r2SCAN predicts that calcium oxide [Cmcm, No. 63] has a ΔE relative to the B1 phase of 96.10 meV per atom.
RPA@r2SCAN gives rubidium chloride [P6$_3$/mmc, No. 194] a ΔE relative to the B1 phase of 24.71 meV per atom.
TM predicts that strontium oxide [P6$_3$/mmc, No. 194] (initial symmetry P63/mmc) has a ΔE relative to the B1 phase of 111.8 meV per atom.